According to rev-vdW-DF2, trigonal PtSn2VS8 (P-3m1, no. 164) has a largest atomic spin magnetic moment of 1.167 μB.
At the HSE06 hybrid DFT level, trigonal Ti2RuO6 (P312, no. 149) (biaxial ε_∥ = +1.5%, (0001) plane) shows a largest atomic spin magnetic moment of 1.461 μB.